Mg2SnCdSe4 (C2/m) (on the lattice of Mg2SnZnSe4) was studied in r2SCANh, where its theoretical direct gap E_g,dir equals 2.359 eV.
HfSnS2Se2 (Cm, No. 8) was studied in rVV10, where its lowest zone-center optical phonon frequency (negative if imaginary) equals 43.39 cm^-1.
Within r²SCAN, Rb2N2F (C2/m) is found to have a volume per atom of 21.5 A^3/atom.
orthorhombic BTO (+1.8% shear strain between [001] and [010]) was studied in HSE06, where its electron band mass equals 0.79 m_0. As measured, unstrained BaTiO3 (P4mm) has an electron mass of 6.5 m_e.